Task: estimate the r2SCANh result for orthorhombic Ti3Rb5ON5 (Ima2).
Answer: net magnetic moment μ 0.00 μB/atom

Q: What does HSE give for ramsdellite TiO2 (Pnma)?
A: The net magnetic moment μ is 0.00 μB/atom.

Q: What does r2SCANh give for orthorhombic Pd7Ca5O12 (Pmma)?
A: The net magnetic moment μ is 0.00 μB/atom.

Q: What does r²SCAN give for cubic SnFe7 (Im-3m)?
A: The net magnetic moment μ is 2.28 μB/atom.

Task: estimate the r2SCAN+rVV10 result for orthorhombic La2Ba2GeSe3 (Pmma).
Answer: net magnetic moment μ 0.00 μB/atom

Task: estimate the r²SCAN result for Y4Te4I (I4/m).
Answer: net magnetic moment μ 0.00 μB/atom

Q: What does r2SCAN+U give for orthorhombic Ca2SrN2 (Ibca)?
A: The net magnetic moment μ is 0.00 μB/atom.

Q: What does r2SCAN+U+rVV10 give for orthorhombic Cu(HCO3)(NO3) (Pmn21)?
A: The net magnetic moment μ is 0.00 μB/atom.

Task: estimate the r²SCAN result for damiaoite (In2Pt).
Answer: net magnetic moment μ 0.00 μB/atom

Q: What does r2SCAN+rVV10 give for fluorite-type MgF2 (Fm-3m)?
A: The net magnetic moment μ is 0.00 μB/atom.

Task: estimate the r²SCAN result for rhombohedral Nb6Si2O11 (R-3m).
Answer: net magnetic moment μ 0.00 μB/atom

Q: What does r2SCAN+rVV10 give for tetragonal GeSi7 (I-42m)?
A: The net magnetic moment μ is 0.00 μB/atom.

Task: estimate the r2SCAN+rVV10 result for monoclinic PdPr4O7 (C2/m) (remark: 4f moments left out).
Answer: net magnetic moment μ 0.00 μB/atom

Task: estimate the r²SCAN result for BaAl2O4 (P6322).
Answer: net magnetic moment μ 0.00 μB/atom

Q: What does r²SCAN give for tetragonal ThSr2Si4O12 (P4/nbm)?
A: The net magnetic moment μ is 0.00 μB/atom.

Task: estimate the r²SCAN result for Rb2MgAuAs (Cmcm).
Answer: net magnetic moment μ 0.00 μB/atom

Q: What does HSE give for Cu4Si4As4SeS3 (R3m)?
A: The net magnetic moment μ is 0.00 μB/atom.

Q: What does HSE give for hexagonal SnCa3O (P63/mmc)?
A: The net magnetic moment μ is 0.00 μB/atom.

Task: estimate the r²SCAN result for B4 MgSe.
Answer: net magnetic moment μ 0.00 μB/atom

Task: estimate the r²SCAN result for B1 TiC.
Answer: net magnetic moment μ 0.00 μB/atom

Q: What does r²SCAN give for ZrGaGe (Cmcm)?
A: The net magnetic moment μ is 0.00 μB/atom.

Q: What does r2SCANh give for triclinic In8Cu16PbB7Se31Cl (P1)?
A: The net magnetic moment μ is 0.00 μB/atom.

Task: estimate the r2SCAN+rVV10 result for tetragonal In4CsAs3Se2 (P42/mmc).
Answer: net magnetic moment μ 0.00 μB/atom

Task: estimate the rev-vdW-DF2 result for orthorhombic InRu2Sm3 (Cmcm) (remark: 4f moments left out).
Answer: net magnetic moment μ 0.00 μB/atom